First-principles data

DFT-HSE06 run on Mg2OS (Pmmn, No. 59), polonium atom occupying a sulfur lattice site (Po_S), 1 in 8 finished: cell length a = 3.606 Å, b-axis lattice constant = 4.013 Å, c-axis lattice parameter = 7.968 Å, average distance from the impurity site to the 7 nearest atoms = 2.877 Å, ΔV_atom/V_atom = 4.394 %